{"compound": "TaNi9Sb2", "space_group": "P4/mmm", "method": "SOGGA", "density of states within about 0.4 eV of the Fermi energy [states/eV per atom]": 0.654}
{"compound": "Ga3AlBAs5", "space_group": "Cm, No. 8", "system": "(010) face, 5.8 Å thin film", "method": "DFT-r2SCAN", "CBM depth below vacuum [eV]": 4.96}
{"compound": "Ni2AuCu8", "space_group": "C2/m", "method": "DFT-PBEsol", "bulk modulus B [GPa]": 180}
{"compound": "RhCoNiAl3", "space_group": "P4mm, No. 99", "system": "Pt substitutional on Rh (Pt(Rh)), 1 of 4 replaced", "method": "SCAN+rVV10", "remark": "doubtful: it includes the strain energy of another functional's geometry", "ΔE_sub [eV]": 0.10}
{"compound": "SnSb2Te4", "space_group": "R-3m, No. 166", "system": "Bi substitutional on Sn (Bi(Sn)), 1 of 4 replaced", "method": "DFT-HSE06", "calculated maximum bandgap in the neighbourhood of the Fermi energy [eV]": 0.357, "calculated energy gap between occupied and unoccupied states [eV]": 0.000}
{"compound": "Mg6In2Ga", "space_group": "P-62m", "system": "neutral Ga interstitial, 27-atom cell", "method": "vdW-DF-cx", "density of states within about 0.4 eV of the Fermi energy [states/eV per atom]": 0.327}
{"compound": "GeBiTe3", "space_group": "P-31m", "system": "sheet, 4 layers", "method": "rVV10", "ionisation energy [eV]": 5.08}
{"compound": "ordered Hf0.75Ti0.25SSe", "space_group": "Pm, No. 6", "system": "atomically thin sheet, layer number N = 1", "method": "HSE06+D3", "average nearest-neighbor distance [Å]": 2.532, "vertical distance between the top and bottom atoms [Å]": 3.313, "a [Å]": 3.633, "b-axis lattice constant [Å]": 12.55}
{"compound": "In4Al2N5As", "space_group": "Cm, No. 8", "system": "neutral vacant N site (Va(N)) (next to 1 Al), 36-atom cell, μ_i = μ_i(pure element)", "method": "DFT-r2SCAN", "formation energy [eV]": 2.55}
{"compound": "Mg2Au3Bi", "space_group": "P4/mmm, No. 123", "system": "(110) face, 9.4 Å thin film", "method": "r²SCAN+SOC", "work function φ [eV]": 4.13}
{"compound": "SrPdZnGe2", "space_group": "I-4m2, No. 119", "system": "Pt substitutional on Pd (Pt(Pd)), 1 of 5 replaced", "method": "DFT-PBEsol", "ΔE_sub [eV]": -0.07}
{"compound": "LaAuAgGe2", "space_group": "I-4m2, No. 119", "system": "Ni substitutional on Au (Ni(Au)), dopant: Ni, 11.1%", "method": "DFT-r2SCAN", "a [Å]": 4.391, "lattice constant c [Å]": 10.71, "average distance from the impurity site to the 4 nearest atoms [Å]": 2.438, "relative change in mean atomic volume [%]": -0.937}